Simulation summary

crystal; symmetry; case; functional; computed smallest direct gap [eV]
Cd2SrS3; Immm; -; r2SCAN+rVV10; 1.821
BaMg2S3; P-3m1; -; HSE06; 3.069
chalcopyrite CuBSe2; -; -; rVV10; 1.453
strontium orthosilicate (Sr2SiO4); Fddd; -; PBEsol; 4.241
K3LuTa2O8; P-3m1; -; DD-r2SCANH; 7.724
CaAl2B2O7; R32; -; HSE06; 6.525
Cd2Zn3SSe4; R3m; -4.5% (11-20) biaxial strain, out-of-plane dimension fixed; r2SCAN+rVV10; 1.526
CsRbLiInH6; P3m1; +1.6% (0001) biaxial strain, out-of-plane dimension fixed; HSE06; 2.657